## MnFeSi2 (P21)
r²SCAN+DMFT at 600 K with a fixed double counting results
light transmittance τv (metal film, thickness 10 nm, DMFT): 30 %
PM-phase bandgap Eg in the DMFT calculation of optical spectra: 0.0 eV
DMFT optical spectral weight below 0.5 eV relative to band theory: 94 %
α_DMFT(λ = 5000 nm): 16.3 per μm
reflectivity at 5000 nm (DMFT): 74 %
share of incident solar energy absorbed by a flat surface in DMFT: 54 %

## intermetallic Co2Al3 (I4/mmm)
r²SCAN+DMFT at 600 K with a fixed double counting results
light transmittance τv (metal film, thickness 10 nm, DMFT): 27 %
PM-phase bandgap Eg in the DMFT calculation of optical spectra: 0.0 eV
DMFT optical spectral weight below 0.5 eV relative to band theory: 81 %
α_DMFT(λ = 5000 nm): 31.5 per μm
reflectivity at 5000 nm (DMFT): 87 %
share of incident solar energy absorbed by a flat surface in DMFT: 50 %

## SrLa3Mn4Sn4 (Pm)
r²SCAN+DMFT at 600 K with a fixed double counting results
light transmittance τv (metal film, thickness 10 nm, DMFT): 32 %
PM-phase bandgap Eg in the DMFT calculation of optical spectra: 0.0 eV
DMFT optical spectral weight below 0.5 eV relative to band theory: 51 %
α_DMFT(λ = 5000 nm): 15.9 per μm
reflectivity at 5000 nm (DMFT): 73 %
share of incident solar energy absorbed by a flat surface in DMFT: 53 %

## Mn3Co4Ge6 (manganese cobalt germanide) (Cmm2)
r²SCAN+DMFT at 600 K with a fixed double counting results
light transmittance τv (metal film, thickness 10 nm, DMFT): 24 %
PM-phase bandgap Eg in the DMFT calculation of optical spectra: 0.0 eV
DMFT optical spectral weight below 0.5 eV relative to band theory: 115 %
α_DMFT(λ = 5000 nm): 25.0 per μm
reflectivity at 5000 nm (DMFT): 79 %
share of incident solar energy absorbed by a flat surface in DMFT: 45 %

## MnFe2Ge2 (manganese iron germanide) (Pmma)
r²SCAN+DMFT at 600 K with a fixed double counting results
light transmittance τv (metal film, thickness 10 nm, DMFT): 26 %
PM-phase bandgap Eg in the DMFT calculation of optical spectra: 0.0 eV
DMFT optical spectral weight below 0.5 eV relative to band theory: 68 %
α_DMFT(λ = 5000 nm): 27.4 per μm
reflectivity at 5000 nm (DMFT): 83 %
share of incident solar energy absorbed by a flat surface in DMFT: 46 %

## FeCoP2 (iron cobalt phosphide) (P2_1/c)
r²SCAN+DMFT at 600 K with no U on the anions and a fixed double counting results
light transmittance τv (metal film, thickness 10 nm, DMFT): 28 %
DMFT optical spectral weight below 0.5 eV relative to band theory: 92 %
α_DMFT(λ = 5000 nm): 23.3 per μm
reflectivity at 5000 nm (DMFT): 85 %
share of incident solar energy absorbed by a flat surface in DMFT: 52 %

## LiCu2Mn6Te9 (lithium copper manganese telluride) (Pmmn)
r²SCAN+DMFT at 600 K with no U on the anions and a fixed double counting results
light transmittance τv (metal film, thickness 10 nm, DMFT): 53 %
PM-phase bandgap Eg in the DMFT calculation of optical spectra: 0.0 eV
DMFT optical spectral weight below 0.5 eV relative to band theory: 57 %
α_DMFT(λ = 5000 nm): 12.5 per μm
reflectivity at 5000 nm (DMFT): 66 %
share of incident solar energy absorbed by a flat surface in DMFT: 66 %